[GGA-PBEsol] ZnCu₂SiSe₂Te₂ [C2, #5], Ge replacing Si (Ge_Si), 1 in 4: substitution energy E_sub = 0.18 eV
[HSE] VZrGe [I4/mmm, #139], Hf replacing vanadium (Hf_V), 1 in 10 (remark: doubtful: it includes the strain energy of another functional's geometry): substitution energy E_sub = 0.21 eV
[PET-OMAD-S+D3(BJ) (machine-learned potential)] 15R-SiC, Bi replacing Si (Bi_Si) (site 3 of 5), 1 in 20: substitution energy E_sub = 5.39 eV
[r²SCAN] In3AlP2Sb2 [Pm], Sn substituting for P (next to 1 Al and 3 In), 1 in 8: substitution energy E_sub = 1.56 eV